C (space group Fd-3m), Sb on C's site, charge 0, spin 1/2, about C3v symmetry, nucleus: C with 4 C at 1.52 to 1.57 Å, 2.58 Å from the atom with the most spin, mean of 3 alike by PBEsol on HSE06 geometries (remark: the cell is far too small for this state) => ¹³C Fermi contact term a 33.1 MHz, axial component b of the carbon-13 hyperfine tensor (A∥ = a + 2b) -0.09 MHz, Voronoi spin population of the atom 0.015 electrons